First-principles data

At the r2SCAN+rVV10 level, a shorted FeCAP made of (001)-oriented Pca21 Hf0.5Zr0.5O2 and (111)-oriented, titanium-terminated TiN electrodes (8 cation planes thick, ordered alloy, rock-salt TiN strained to fit the film, abrupt single-domain model, polarization counted from cubic fluorite, with 1/2 O added and 1/2 H added for each outermost cation at its top interface) (remark: not checked against measurements; such voltages were far off in lab checks, mostly with the wrong sign) shows a built-in potential V_bi (n-type Schottky barrier at the top electrode minus that at the bottom, at D = 0) of 0.25 V.